Computed values

With DFT-r2SCAN, we obtain for VPd12Bi3 [P4/mmm] a N_3d(EF) of V in states/(eV·V atom) of 1.22, a N_4d(EF) of Pd in states/(eV·Pd atom) of 0.34, a N_6s(EF) of Bi in states/(eV·Bi atom) of 0.038 and a N_6p(EF) of Bi in states/(eV·Bi atom) of 0.69.
Calculations on B4Ni4Sr [P4_2/n, tetragonal] with DFT-r2SCAN yield a N_4d(EF) of Sr in states/(eV·Sr atom) of 0.25, a N_3d(EF) of Ni in states/(eV·Ni atom) of 0.49 and a N_2p(EF) of B in states/(eV·B atom) of 0.25.
Calculations on CuFeTi2 [Fm-3m, cubic] with DFT-r2SCAN yield a N_3d(EF) of Ti in states/(eV·Ti atom) of 0.82, a N_3d(EF) of Fe in states/(eV·Fe atom) of 0.38 and a N_3d(EF) of Cu in states/(eV·Cu atom) of 0.17.
Calculations on Ba4O12Sn3Y [Im-3m, cubic] with DFT-r2SCAN yield a N_5d(EF) of Ba in states/(eV·Ba atom) of 0.031, a N_4d(EF) of Y in states/(eV·Y atom) of 0.007, a N_5s(EF) of Sn in states/(eV·Sn atom) of 0.00, a N_5p(EF) of Sn in states/(eV·Sn atom) of 0.005 and a N_2p(EF) of O in states/(eV·O atom) of 0.60.